Calculated properties

Crystal, Symmetry, Case, Theory, Remark, Result
Ag₃GeS₄, "I4̄2m, No. 121", -, r²SCAN, -, average volume per atom 22.4 Å^3/atom
MgZnGe₂As₄, "I4̄, No. 82", -, r²SCAN+rVV10, -, mass per unit volume 4.75 g/cc; energy above the convex hull of competing phases 19 meV/atom; cohesive energy of the solid 3.25 eV atom⁻¹
RbIn3S5, P2/m, -, HSE, -, calculated electronic band gap 2.15 eV
Mg₁₄CdZnO₁₆ (magnesium cadmium zinc oxide), "P4/mmm, No. 123", -, "AMSET without the carriers' screening of phonons (r²SCAN's bands fitted to HSE06's, with spin-orbit coupling)", -, "n-type carrier mobility at 900 K computed with AMSET 12 cm² V⁻¹ s⁻¹; AMSET-calculated power factor (PF) at 900 K, maximised over electron concentration 2.0 μW/(cm K²); AMSET thermopower at n = 10¹⁹ cm⁻³ and T = 900 K -274 uV/K; peak n-type ZT at 900 K with an assumed lattice thermal conductivity 0.15; second-best-axis μ_n at 900 K computed with AMSET 11 cm² V⁻¹ s⁻¹; intrinsic electron–polar-phonon scattering rate at 900 K 405.7 per ps"
intermetallic ScNi, "Pm3̄m, No. 221", -, "r²SCAN+DMFT at 600 K with a fixed double counting, paramagnetic, with an assumed rate for phonons", with mostly assumed scattering, DMFT resistivity at 600 K 17 μΩ cm; DMFT Seebeck coefficient at 600 K 0.0 uV/K
Pt₂Te (platinum telluride), "Fm3̄m, No. 225", -, G0W0 from r²SCAN, -, excited-electron lifetime at 2 eV from one-shot GW 7.7 fs; inelastic mean free path (IMFP) of 2 eV electrons from G₀W₀ 3.7 nm; inelastic mean free path (IMFP) of 5 eV electrons from G₀W₀ 1.7 nm; hot-hole lifetime at 2 eV (G0W0) 6.2 fs; inelastic mean free path (IMFP) of 2 eV holes from G₀W₀ 3.0 nm
CaGd₄O₇ (calcium gadolinium oxide), "C2/m, No. 12", -, r²SCAN, -, B_0 132 GPa
K₃BaNb₄O₁₂ (potassium barium niobium oxide), "Im3̄m, No. 229", (310) facet, r²SCAN+rVV10, -, E_surf 1.38 J/m²